DFT results

We ran r²SCAN+rVV10 on orthorhombic LiTl2Cl3 in #63 and found that its total magnetic moment per atom is 0.0 μB/atom.